the reaction RhCl(CO)2* → RhCl(CO)* + CO* on Rh(111) precovered with 11.9 Al per nm², 1.01 nm² cell | harmonic transition-state theory on rev-vdW-DF2 (remark: this method missed its lab check on clean surfaces' barriers; the search may have missed a lower arrangement of the layer; may be too fast, as any rise to the separated fragments isn't counted) | log10 of the reaction probability per gas-surface collision at 300 °C: 0.0